monoclinic Fe3Pt2Ni (space group C2/m), (010)-oriented surface, 7.9 Å thick layer | PBEsol | surface energy: 2.42 J m⁻²
orthorhombic scandium sesquitelluride (space group Immm), (010)-oriented surface, 14.4 Å thick layer | BEEF-vdW (remark: doubtful: it includes the strain energy of another functional's geometry) | surface energy: 0.29 J m⁻²
cubic PdHg (space group P213), (001)-oriented surface, 5.2 Å thick layer | HSEsol+SOC (remark: doubtful: it includes the strain energy of another functional's geometry) | surface energy: 0.92 J m⁻²
orthorhombic Ca2CdAsSb (space group Cmc21), (100)-oriented surface, 4.4 Å thick layer | WC (remark: doubtful: it includes the strain energy of another functional's geometry) | surface energy: 0.80 J m⁻²
rhombohedral Fe4CoAl2 (space group R-3m), (0001)-oriented surface, 17.3 Å thick layer | vdW-DF2 | surface energy: 2.19 J m⁻²
Ta5Mo4Pt (space group P4/mmm), (101) surface, 9.5 Å film | PBEsol | surface energy: 3.29 J m⁻²
La2Au4Ag3 (space group Fmmm), (001) surface, 14.5 Å film | HSE06 (remark: doubtful: it includes the strain energy of another functional's geometry) | surface energy: 0.83 J m⁻²
tetragonal SrRhCoAs2 (space group I-4m2), (100)-oriented surface, 5.9 Å thick layer | HSE06 (remark: doubtful: it includes the strain energy of another functional's geometry) | surface energy: 1.09 J m⁻²